Benchmark for Cs2KLuCl6 (Fm-3m)

Lattice constant a
- calculated, r2SCAN meta-GGA: 11.09 Å
- calculated, HSE06 hybrid DFT: 11.2 Å
- expt.: 11.027 Å (elpasolite (cubic K2NaAlF6 type), powder X-ray diffraction)